DFT results

Compound  Space group  Theory  Compression modulus [GPa]
Al5P4As  I-4m2  GGA-PBEsol  84
TaNb5N6  P-6  PET-OMat-S (machine-learned potential)  295
MgAuPd2  P4/mmm  PET-OMat-S (machine-learned potential)  121
Ti2AlSiGe  Imm2  HSE  140